We ran PBEsol ΔSCF on HSE06 geometries on an O atom (bonded to 4 Hf at 2.11 to 2.19 Å; 3.1 Å from the defect's centre; 2.7 Å into the monoclinic HfO2 from the interface) at an O vacancy (charge -2; 3.5 Å into the monoclinic HfO2 from the interface) in a stack of (001)-oriented monoclinic HfO₂ on amorphous SiO₂ (remark: atoms' shifts narrowly missed their lab check; one small model of the interface) and found that its ΔEB(O 1s) relative to the same atom in the defect-free system is -0.57 eV, its ΔEB^initial(O 1s) vs. the same atom without the defect is -0.48 eV and its O 1s ΔBE, final-state part (with defect minus without, same atom) is -0.09 eV. When tellurium on the oxygen site in monoclinic HfO₂ (charge +2, on the O site with 3 Hf at 2.04 to 2.14 Å, atom: O with 3 Hf at 2.09 to 2.26 Å and 1 Te at 2.21 Å, 2.2 Å from the defect) is calculated with r²SCAN ΔSCF (remark: such values missed their lab check), the oxygen 1s core-electron binding energy minus its value at the same site in the defect-free lattice is 0.66 eV, the O 1s core-level binding energy shift relative to the average over O sites in the perfect crystal is 0.42 eV, the initial-state contribution to the O 1s core-level shift relative to the same site in the perfect crystal is 1.17 eV and the final-state contribution to the O 1s core-level shift relative to the same site in the perfect crystal is -0.51 eV.